Formula; Symmetry; Method; Volume [Å³ per atom]
W2SnHfN4O4; Cm; PET-OMat-S (machine-learned potential); 14.2